{"formula": "AlB2-type tantalum diboride", "sg": "P6/mmm", "xc": "rSCAN", "average DOS within approximately ±0.2 eV of the Fermi level [states/eV per atom]": 0.323, "mean Fermi speed [10⁵ m/s]": 9.022}
{"formula": "In₂BSbAs₂", "sg": "Imm2", "case": "+1% [100] uniaxial strain", "xc": "HSE06", "average DOS within approximately ±0.2 eV of the Fermi level [states/eV per atom]": 0.043}
{"formula": "BaCaSnBiO6", "sg": "F-43m", "case": "at 6 GPa", "xc": "PBEsol", "average DOS within approximately ±0.2 eV of the Fermi level [states/eV per atom]": 0.104}
{"formula": "SnTa₂S₄Se₂", "sg": "P3m1", "xc": "LDA", "average DOS within approximately ±0.2 eV of the Fermi level [states/eV per atom]": 0.705}
{"formula": "Ti₄AsSb₂Bi", "sg": "P2/m", "case": "fixed Sc₄AsSb₂Bi cell", "xc": "PBEsol", "average DOS within approximately ±0.2 eV of the Fermi level [states/eV per atom]": 0.850}
{"formula": "GaCuSeTe", "sg": "R3m", "xc": "PBEsol", "average DOS within approximately ±0.2 eV of the Fermi level [states/eV per atom]": 0.278}
{"formula": "VHfSb", "sg": "I4/mmm", "xc": "revTPSS", "average DOS within approximately ±0.2 eV of the Fermi level [states/eV per atom]": 0.544}
{"formula": "Ni₅IrTaTi", "sg": "Pmm2", "xc": "mBEEF", "remark": "doubtful: the average over energy may be far from the value at the Fermi level itself, and can even change the other way", "average DOS within approximately ±0.2 eV of the Fermi level [states/eV per atom]": 0.345}
{"formula": "SrCaIrRh3", "sg": "R3m", "case": "+2% biaxial strain in the (11-20) plane", "xc": "PBEsol", "average DOS within approximately ±0.2 eV of the Fermi level [states/eV per atom]": 1.113, "energy relative to the unstrained structure [meV/atom]": 10.15, "average of the two in-plane principal stresses (tension taken as positive) [GPa]": 4.283}
{"formula": "scandium monotelluride", "sg": "P6₃/mmc", "xc": "r2SCAN", "average DOS within approximately ±0.2 eV of the Fermi level [states/eV per atom]": 0.596}
{"formula": "Fe₆BSi₂", "sg": "P6̄2m", "xc": "WC", "average DOS within approximately ±0.2 eV of the Fermi level [states/eV per atom]": 0.625, "spin polarisation of the electronic states near the Fermi level [%]": -36.97, "largest local spin magnetic moment μ_spin [μ_B]": 2.131}
{"formula": "TaNbV2Cr2", "sg": "Imm2", "xc": "r2SCAN", "average DOS within approximately ±0.2 eV of the Fermi level [states/eV per atom]": 0.452}
{"formula": "TiSiP", "sg": "P4/nmm", "xc": "HSE06", "average DOS within approximately ±0.2 eV of the Fermi level [states/eV per atom]": 0.255}
{"formula": "ScZrC₄", "sg": "P6/mmm", "xc": "PBEsol", "average DOS within approximately ±0.2 eV of the Fermi level [states/eV per atom]": 0.289, "G_H [GPa]": 84.73, "Hill-averaged Young's modulus [GPa]": 229.8, "second-order elastic constant C11 [GPa]": 372.7, "second-order elastic constant C12 [GPa]": 267.9, "second-order elastic constant C13 [GPa]": 208.6}
{"formula": "AlIn₄N₃As₂", "sg": "Cm", "xc": "HLE17", "average DOS within approximately ±0.2 eV of the Fermi level [states/eV per atom]": 0.070}
{"formula": "ordered Ta₀.₆Nb₀.₄C", "sg": "Immm", "case": "biaxially strained by +1.5% in the (010) plane", "xc": "r2SCAN", "average DOS within approximately ±0.2 eV of the Fermi level [states/eV per atom]": 0.335, "energy relative to the unstrained structure [meV/atom]": 12.42, "average of the two in-plane principal stresses (tension taken as positive) [GPa]": 11.35}
{"formula": "CoIn₄", "sg": "Ibam", "xc": "HSE12", "average DOS within approximately ±0.2 eV of the Fermi level [states/eV per atom]": 0.301}
{"formula": "carbon dioxide", "sg": "Fm3̄m", "case": "external pressure of 4 GPa", "xc": "rev-vdW-DF2", "average DOS within approximately ±0.2 eV of the Fermi level [states/eV per atom]": 0.680, "mean Fermi speed [10⁵ m/s]": 3.938, "H − H(P42/mnm) [meV/atom]": 3348}
{"formula": "CuNiLaSi₂", "sg": "P4/nmm", "xc": "rSCAN", "average DOS within approximately ±0.2 eV of the Fermi level [states/eV per atom]": 0.368}
{"formula": "Os₂Sc", "sg": "Fd3̄m", "case": "fixed NpOs₂ cell", "xc": "HSE06", "average DOS within approximately ±0.2 eV of the Fermi level [states/eV per atom]": 0.818}
{"formula": "Sn₇Si₂C", "sg": "R3m", "xc": "SOGGA", "average DOS within approximately ±0.2 eV of the Fermi level [states/eV per atom]": 0.307}
{"formula": "tin telluride", "sg": "P6₃/mmc", "xc": "TASK", "average DOS within approximately ±0.2 eV of the Fermi level [states/eV per atom]": 0.085}
{"formula": "Zn₃Li₄", "sg": "I4/mmm", "xc": "rMS-RPBEl", "average DOS within approximately ±0.2 eV of the Fermi level [states/eV per atom]": 0.333}
{"formula": "AgMg₃Nb₆", "sg": "Amm2", "xc": "HSE06", "average DOS within approximately ±0.2 eV of the Fermi level [states/eV per atom]": 0.579}